Calculated properties

* Pd7Se2 (space group P21/c): DFT-PBEsol density of states within about 0.4 eV of the Fermi level 0.561 states/eV per atom
* Mg6CoNi2 (space group P2), +1% isotropic strain within the (001) plane: DFT-PBEsol density of states within about 0.4 eV of the Fermi level 0.661 states/eV per atom, spin polarisation near the Fermi level -25.19 %, largest spin moment on one atom 0.862 μB, energy relative to the unstrained cell 1.225 meV/atom, mean in-plane stress, positive in tension 1.126 GPa
* Co5Ag6Cu (space group P3m1), -2.4% isotropic strain within the (10-10) plane: DFT-PBE density of states within about 0.4 eV of the Fermi level 0.773 states/eV per atom, spin polarisation near the Fermi level -61.40 %, largest spin moment on one atom 1.804 μB, energy relative to the unstrained cell 11.68 meV/atom, mean in-plane stress, positive in tension -5.416 GPa
* ordered Ge0.5SiSn0.5C (space group P3m1), (0001)-plane biaxial strain: +2.25%, cell clamped out of plane: DFT-PBEsol density of states within about 0.4 eV of the Fermi level 0.102 states/eV per atom, energy relative to the unstrained cell 13.38 meV/atom, mean in-plane stress, positive in tension 5.965 GPa
* HfCd2 (space group P63/mmc), -2% biaxial strain in the (0001) plane: DFT-PBEsol density of states within about 0.4 eV of the Fermi level 0.939 states/eV per atom, energy relative to the unstrained cell 10.88 meV/atom, mean in-plane stress, positive in tension -4.363 GPa
* TaC (space group P63mc): DFT-r2SCAN density of states within about 0.4 eV of the Fermi level 0.382 states/eV per atom
* MoReS2Te2 (space group P3m1), +1.5% isotropic strain within the (0001) plane: DFT-PBE density of states within about 0.4 eV of the Fermi level 0.489 states/eV per atom
* HfMoZrNbO8 (space group P2): DFT-r2SCAN density of states within about 0.4 eV of the Fermi level 0.132 states/eV per atom, spin polarisation near the Fermi level 66.24 %, largest spin moment on one atom 2.301 μB
* RuCoCu4Al6 (space group P2/m): DFT (LDA) density of states within about 0.4 eV of the Fermi level 0.431 states/eV per atom
* Re2MoO9 (space group I4/mmm), ordering with I4/mmm symmetry, 56% of pairs unlike: DFT-PBE density of states within about 0.4 eV of the Fermi level 0.192 states/eV per atom, energy relative to the P4/mmm order -6.960 meV/atom
* Li4Fe3NiO8 (space group R-3m), -3.6% isotropic strain within the (0001) plane: DFT-PBE density of states within about 0.4 eV of the Fermi level 0.568 states/eV per atom, spin polarisation near the Fermi level -60.48 %, largest spin moment on one atom 1.280 μB
* ThGa2C (space group R-3m): DFT-PBEsol density of states within about 0.4 eV of the Fermi level 0.418 states/eV per atom, shear modulus (Hill average) 39.33 GPa, Young's modulus (Hill average) 104.0 GPa, elastic constant C11 236.2 GPa, elastic constant C12 102.5 GPa, elastic constant C13 42.87 GPa